When La4OsRhFe2Si8 in Cm (+0.5% biaxial strain in the (001) plane) is calculated with optPBE-vdW, the electronic density of states near the Fermi level (within about 0.4 eV) is 0.550 states/eV per atom, the ΔE vs. the undeformed cell is 0.604 meV per atom and the mean in-plane stress σ∥ (positive = tensile) is 1.099 GPa.